Computed values

crystal	case	method	remark	nuclear quadrupole coupling constant C_Q of ⁷¹Ga [MHz]
non-crystalline InGaZnO4 formed by cooling at 3 kelvin per picosecond	Ga atom (bonded to 4 O at 1.81 to 1.85 Å), defect-free, melt-quenched sample 1	HSE06 on r2SCAN geometries	such values missed their lab check; a learned potential made the glass	-9.8